Calculated properties

Sn2Cu5Ag in Pm, #6, +2.4% [001] uniaxial strain, lateral dimensions fixed; revPBE; density of states within about 0.2 eV of the Fermi level 0.258 states/eV per atom
2H-WSe2 in P63/mmc, at 6 GPa; GFN1-xTB (tight binding); lowest optical phonon at the zone centre (negative if imaginary) 39.78 cm⁻¹
Na2H2OTe in Pm, #6, [010] axis strained uniaxially by -3%; GW (G₀W₀@PBEsol); computed band gap 3.20 eV
ordered Ga0.5Al0.5Sb in P3m1, #156; MS2; volume 28.9 Å³/atom
Mg6Cd2S5Se3 in P3m1, #156, +3% isotropic strain within the (0001) plane; PBE+D3(BJ); mean electron effective mass 0.20 m_e
Co8MoNbTa2 in P3m1, #156; PW91 (remark: doubtful: it includes the strain energy of another functional's geometry); formation energy -0.15 eV/atom
FeNiF4 in Cmmm; DFT (PBE); volume 12.0 Å³/atom
Fe in Fm-3m, #225; DFT (PBEsol) (remark: doubtful); bulk modulus 320 GPa; vs measured: Fe (Im-3m): bulk modulus 168.3 GPa (300 K)